Calculated properties

Calculations on Y2Pd3Pt3Si (P1) with GGA-PBEsol (remark: doubtful: the cell and its end members may not have kept one structure) yield a mixing enthalpy with respect to R-3m Y2Pt6Si and R-3m Y2Pd6Si of -13.91 meV atom⁻¹.